Calculated properties

When YFe(AsO₄)₂ (I4̄m2) is calculated with HSE, the highest Fe on-site moment magnitude within atom-centered spheres is 4.21 μ_B.

We ran r²SCAN on LaYMo₂Si₂C (Cm) and found that its 44 component of the elastic stiffness tensor in Voigt notation is 96.8 GPa, its 55 component of the elastic stiffness tensor in Voigt notation is 71.0 GPa, its 66 component of the elastic stiffness tensor in Voigt notation is 72.4 GPa, its 15 component of the elastic stiffness tensor in Voigt notation is 25.6 GPa, its 25 component of the elastic stiffness tensor in Voigt notation is -5.3 GPa and its 35 component of the elastic stiffness tensor in Voigt notation is -6.8 GPa.

When ScNiRh₄Ga₂ (P4/mmm) is calculated with r²SCAN, the shortest Ni–Rh bond length is 2.57 Å, the shortest Rh–Ga bond length is 2.57 Å and the shortest Sc–Rh bond length is 2.67 Å.

We ran r²SCAN+U on Am₅V₂O₁₂ (C2/m) and found that its average QTAIM charge of Am is 2.17 e, its average QTAIM charge of V is 2.16 e and its average QTAIM charge of O is -1.26 e.

We ran r²SCAN+rVV10 on platinum(II) bromide (R3̄m) and found that its bulk modulus K is 16 GPa.

We ran r²SCAN+SOC on ZnCrSnSe4 (Imma) and found that its magnetocrystalline anisotropy constant is 0.38 MJ/m³, its magneto-crystalline anisotropy energy E_MCA is 0.38 meV per magnetic atom, its μ₀H_K is 4.5 T, its κ (magnetic hardness) is 3.25, its upper bound on (BH)_max is 9 kJ/m³ and its spin magnetisation is 0.21 T.

When Cr₂FePd₈ (C2/m) is calculated with r²SCAN, the enthalpy of formation is -0.1 eV/atom.

When C18H16CoN14O2 (P-1) is calculated with r²SCAN+rVV10, the net magnetization is 0.071 T.